compound & system & method & remark & trap energy E$_{T}$ − E$_{V}$ for the +3/+2 transition, with respect to the a-ZrO$_{2}$ valence band [eV] \\
\hline
oxygen vacancy with incorporated hydrogen near the interface between amorphous ZrO$_{2}$ and the amorphous Al$_{2}$O$_{3}$ beneath it & 5.2 Å into the a-Al$_{2}$O$_{3}$ from interface 1 & r2SCAN & one site in one model; a metastable level in HSE06; the glass itself may hold the carrier; the passivant doesn't stay bonded at the defect; a nearby site is lower; a lower state of another sort isn't counted; includes a wider rearrangement of the stack; its depth differs with its charge; the same calculation in HSE06 missed its lab check & 3.80 \\